First-principles data

ScLuS2 (space group P4/mmm, no. 123); GGA-PBEsol (remark: doubtful: it includes the strain energy of another functional's geometry); E_mix (ref. ScS and LuS, both Fm-3m): 6.472 meV/atom